{"formula": "CF2 adsorbed on bare TiC(100)", "case": "coverage 0.82 per nm², intact", "xc": "rev-vdW-DF2", "minimum C-Ti distance between adsorbate C and surface Ti [Å]": 2.16}